First-principles data

ordered Na0.5Li0.5BeSb [P-3m1, no. 164] was studied in PBEsol, where its Debye temperature Θ_D from the average sound velocity equals 304.5 K.
Within BEEF-vdW, CdZr2Al [P4/mmm] is found to have a Debye temperature Θ_D from the average sound velocity of 320.4 K.
Within PBEsol, Mg3PI3 [Pm, no. 6] is found to have a Debye temperature Θ_D from the average sound velocity of 160.8 K.
Ba2HgBiSb [P21/m, no. 11] was studied in PET-OMAD-S (machine-learned potential), where its Debye temperature Θ_D from the average sound velocity equals 129.1 K.
Sr2MgBi2 [Cmc21, no. 36] was studied in PBEsol, where its Debye temperature Θ_D from the average sound velocity equals 172.0 K.
Within PBEsol, wurtz-stannite Ag2CdSiS4 is found to have a Debye temperature Θ_D from the average sound velocity of 236.8 K.
ZnInAlTe4 [I-4, no. 82] was studied in PBEsol, where its Debye temperature Θ_D from the average sound velocity equals 191.0 K.
BePbSn2Te4 [P2/m, no. 10] was studied in PBEsol, where its Debye temperature Θ_D from the average sound velocity equals 201.2 K.
Within PET-OMat-S (machine-learned potential), ordered Cd0.25Zn0.75S0.25Te0.75 [Amm2, no. 38] is found to have a Debye temperature Θ_D from the average sound velocity of 214.7 K.
Mg2HgZn2S5 [R3m] was studied in PBEsol, where its Debye temperature Θ_D from the average sound velocity equals 270.2 K.
InGeO3 [P-31m, no. 162] was studied in rVV10, where its Debye temperature Θ_D from the average sound velocity equals 368.1 K.
AgMgVSO3 [P1, no. 1] was studied in r2SCAN, where its Debye temperature Θ_D from the average sound velocity equals 217.1 K.
Within rigid-ion Morse (force field), MgZnGeO4 [Imma, no. 74] is found to have a Debye temperature Θ_D from the average sound velocity of 592.7 K.
Ti2V2CN3 [Cmmm] was studied in PBEsol, where its Debye temperature Θ_D from the average sound velocity equals 933.7 K.
Within SevenNet-0 (machine-learned potential), Ge7C [Cm, no. 8] (remark: doubtful: it relaxed to a cell whose proportions differ from the given one's by over 8%) is found to have a Debye temperature Θ_D from the average sound velocity of 226.2 K.
Within HSE06, ZrSn2O6 [P-31m] is found to have a Debye temperature Θ_D from the average sound velocity of 580.0 K.
SrCoO6Br [P312, no. 149] was studied in PBEsol, where its Debye temperature Θ_D from the average sound velocity equals 486.9 K.
ScGa2AlN4 [I-4] was studied in PBEsol, where its Debye temperature Θ_D from the average sound velocity equals 580.3 K.
ordered Ba0.5Sr0.5TeO3 [R-3, no. 148] was studied in PBEsol, where its Debye temperature Θ_D from the average sound velocity equals 264.8 K.
ordered Ta0.5Nb0.5N [Pmma, no. 51] was studied in PBEsol, where its Debye temperature Θ_D from the average sound velocity equals 647.2 K.
Tl3BiSe3 [R3m, no. 160] was studied in PBEsol, where its Debye temperature Θ_D from the average sound velocity equals 108.0 K.
ScHfNbO6 [P-31c, no. 163] was studied in PBEsol, where its Debye temperature Θ_D from the average sound velocity equals 535.8 K.
Within HSE06, AuScO2 [R-3m, no. 166] is found to have a Debye temperature Θ_D from the average sound velocity of 337.9 K.
Within PET-OMAD-S (machine-learned potential), InBPAs [Pmm2, no. 25] is found to have a Debye temperature Θ_D from the average sound velocity of 349.6 K.